Calculated properties

Crystal	Symmetry	System	Functional	Work function [eV]
PtNi2	#71	(100) face, film 5.3 angstroms in thickness	GGA-PBE	4.8
B2 RuTi	-	(110) face, film 10.9 angstroms in thickness	GGA-PBE	4.5